r²SCAN run on TiTaNbRh intermetallic (F-43m), (1 1 0) facet, 4.5 Å thin film (remark: doubtful) finished: electronic density of states near the Fermi level (within about 0.2 eV) = 0.820 states/eV per atom
HSE run on MgYPt2Si2 (P-3m1), (11-20) surface, 10.5 Å film (remark: doubtful: it includes the strain energy of another functional's geometry) finished: surface energy = 1.50 J m⁻²
r²SCAN+SOC run on BNZr2 (Cmcm) finished: electronic density of states near the Fermi level (within about 0.2 eV) = 0.279 states/eV per atom
HSE run on AlB3P2As2 (P3m1), (11-20) surface, 5.1 Å film finished: calculated band gap = 0.55 eV
GGA-PBEsol run on Sc2Hf3N4 (P-3m1), (10-11) surface, 5.4 Å film finished: workfunction = 3.40 eV
r²SCAN run on MnGa4Al intermetallic (I4/mcm), Al(Mn)[0] defect, 24-atom supercell, elemental reference states (remark: doubtful: it includes the strain energy of another functional's geometry) finished: E_form = 0.68 eV
SOGGA run on barium aluminum silicide BaAl2Si2 (I4/mmm), (1 0 1) facet, 16.0 Å thin film finished: workfunction = 4.19 eV
PET-OMat-S (machine-learned potential) run on YFe6Ga6 intermetallic (Immm), Va(Fe)[0] defect (site 2 of 2), 26-atom supercell, elemental reference states finished: E_form = 1.70 eV
HSE12s run on magnesium yttrium aluminum nitride MgY2AlN (P4/mmm), Mg(Y)[0] defect, supercell size: 40 atoms finished: electronic density of states near the Fermi level (within about 0.4 eV) = 0.173 states/eV per atom
r²SCAN+D3(BJ) run on INU (P4/nmm), 2D form, 1L nanosheet (remark: doubtful) finished: workfunction = 4.43 eV
r²SCAN run on Co2AlSi2 (P-3m1), Ga substituting for Co, 1 in 12 finished: energy of substitution = 2.30 eV
GGA-PBEsol run on HHfN (F-43m), As(N) defect, 12.5% As substitution finished: calculated largest spacing between adjacent energy levels near the Fermi level = 1.265 eV, calculated HOMO-LUMO gap = 1.265 eV